Computed values

| crystal | space group | functional | result |
|---|---|---|---|
| EuGdMg2 | P4/mmm | r2SCAN | imaginary part of the dielectric constant due to interband transitions at 3 eV 11; imaginary part of the dielectric constant due to interband transitions at 5 eV 3.4 |
| Ca4Ni | Pm-3m | r2SCAN | imaginary part of the dielectric constant due to interband transitions at 3 eV 3.5; imaginary part of the dielectric constant due to interband transitions at 5 eV 1.5 |
| Ga2AgCu2 | Cmmm, orthorhombic | r2SCAN | imaginary part of the dielectric constant due to interband transitions at 0.5 eV 48; imaginary part of the dielectric constant due to interband transitions at 0.75 eV 43; imaginary part of the dielectric constant due to interband transitions at 1 eV 34; imaginary part of the dielectric constant due to interband transitions at 1.25 eV 29; imaginary part of the dielectric constant due to interband transitions at 1.5 eV 24; imaginary part of the dielectric constant due to interband transitions at 2 eV 17 |
| AlNbTi2C | P4/mmm, tetragonal | r2SCAN | imaginary part of the dielectric constant due to interband transitions at 0.5 eV 69; imaginary part of the dielectric constant due to interband transitions at 0.75 eV 46; imaginary part of the dielectric constant due to interband transitions at 1 eV 30; imaginary part of the dielectric constant due to interband transitions at 1.25 eV 21; imaginary part of the dielectric constant due to interband transitions at 1.5 eV 17; imaginary part of the dielectric constant due to interband transitions at 2 eV 16 |